Simulation summary

Task: estimate the DFT-r2SCAN result for dissolved Ga in NiSi2 in Fm-3m (rich limits set by the pure elements or spontaneous vacancies, ignoring other compounds) (remark: this method missed its lab check; this route is in doubt).
Answer: equilibrium activation energy of diffusion by Si vacancies, from its most stable site (Ni-rich) 1.44 eV and equilibrium activation energy of diffusion by Si vacancies, from its most stable site (Si-rich) 1.61 eV

Task: estimate the RPBE on r2SCAN geometries result for dissolved K in NiSi (nickel monosilicide) in Pnma (chemical potentials bounded by the elemental phases or spontaneous vacancy formation, competing compounds not considered) (remark: the same calculation in r2SCAN missed its lab check; this route is in doubt).
Answer: equilibrium activation energy of diffusion by Si vacancies, from its most stable site (Ni-rich) 0.73 eV and equilibrium activation energy of diffusion by Si vacancies, from its most stable site (Si-rich) 1.66 eV

Task: estimate the optB86b-vdW on r2SCAN geometries result for dissolved Rh in ZrSi$_{2}$ (zirconium disilicide) in Cmcm (chemical potentials bounded by the elemental phases or spontaneous vacancy formation, competing compounds not considered) (remark: the same calculation in r2SCAN missed its lab check).
Answer: equilibrium activation energy of diffusion by Si vacancies, from its most stable site (Zr-rich) 1.63 eV and equilibrium activation energy of diffusion by Si vacancies, from its most stable site (Si-rich) 3.34 eV

Q: What does PBEsol on r2SCAN geometries give for dissolved Au in RhSi (rhodium silicide) in Pnma (chemical potentials bounded by the elemental phases or spontaneous vacancy formation, competing compounds not considered) (remark: the same calculation in r2SCAN missed its lab check)?
A: The equilibrium activation energy of diffusion by Si vacancies, from its most stable site (Rh-rich) is 1.85 eV and the equilibrium activation energy of diffusion by Si vacancies, from its most stable site (Si-rich) is 7.06 eV.